reconstructed a-SiO₂ surface with F, one impact of a neutral 25 eV Kr atom, perpendicular impact, aimed 0.56 Å laterally from a F atom lying 1.4 Å beneath the top and 0.92 Å from a Si atom 2.3 Å beneath the top, 0 K slab by r²SCAN molecular dynamics (remark: one trajectory, not a mean; a learned potential made the glass) => distance of closest approach between the projectile and any F atom 1.84 Å, distance of closest approach between the projectile and any O atom 2.29 Å, distance of closest approach between the projectile and any Si atom 1.96 Å